r2SCAN+D4, from the optical spectrum run on ZrTe3 (space group P21/m) finished: conduction-electron plasma energy = 3.11 eV